Calculated properties

According to PBE, MgRu<sub>2</sub>P<sub>2</sub> (magnesium ruthenium phosphide) (space group I4/mmm, tetragonal) has a D<sub>calc</sub> of 6.36 g/cc, a ΔE vs. competing phases of -124 meV atom⁻¹, an atomisation energy per atom of 5.07 eV/atom and a DOS at E<sub>F</sub> of 0.41 per eV per atom.
At the HSEsol level, RbAlSe<sub>2</sub> (rubidium aluminum selenide) (space group C2/c, monoclinic) shows a calculated lowest direct bandgap of 3.50 eV, a D<sub>calc</sub> of 3.85 g/cc and a ΔE vs. competing phases of -113 meV atom⁻¹.
According to r²SCAN, MnVO4 (space group P21/c) has an average volume per atom of 9.5 Å³/atom.
At the HSE06 level, CaSiF₆ (space group R3̄m, no. 166) shows an average volume per atom of 11.0 Å³/atom.
According to r2SCAN+rVV10, AuI<sub>2</sub>Cl (space group P2<sub>1</sub>/m, monoclinic) has a formation energy of -0.14 eV/atom.
According to HSE06, KP<sub>3</sub>O<sub>8</sub> (space group P-3, trigonal) has a calculated E<sub>gap</sub> of 7.30 eV.
At the r²SCAN level, CsNbBr<sub>6</sub> (cesium niobium bromide) (space group F-43m, cubic) shows a magnetic moment per atom of 0.00 Bohr magnetons per atom.
At the r2SCAN+U level, Ba4Mn3O9 (space group P-6m2) shows a magnetic moment per atom of 0.00 Bohr magnetons per atom.
At the r2SCAN+U level, trirutile-type Li2MoF6 (space group P42/mnm) shows a D<sub>calc</sub> of 3.73 g/cc and a ΔE vs. competing phases of -41 meV atom⁻¹.
According to r²SCAN, BaC2O5 (space group C2/c) has an average volume per atom of 15.1 Å³/atom.
At the r2SCAN+rVV10 level, K<sub>3</sub>TaS<sub>4</sub> (potassium tantalum sulfide) (space group P-43m, cubic) shows a formation energy of -1.33 eV/atom.
At the r2SCAN+rVV10 level, Fe4I2Cl13 (space group P-1) shows an average volume per atom of 25.4 Å³/atom.
At the HSE06 level, Hg3F2 (space group I4/mmm) shows a calculated lowest direct bandgap of 1.75 eV.
According to r2SCAN+rVV10, Na<sub>2</sub>Tl<sub>4</sub>SCl<sub>4</sub> (space group P4/mnc, tetragonal) has a formation energy of -1.23 eV/atom.
At the HSE06 level, ZrI<sub>2</sub>Cl (space group Pmm2, orthorhombic) shows a calculated E<sub>gap</sub> of 0.46 eV.
At the r²SCAN level, RbFeCrSe<sub>2</sub> (rubidium iron chromium selenide) (space group I-4m2, tetragonal) shows a D<sub>calc</sub> of 4.86 g/cc, a ΔE vs. competing phases of 96 meV atom⁻¹ and an atomisation energy per atom of 3.57 eV/atom.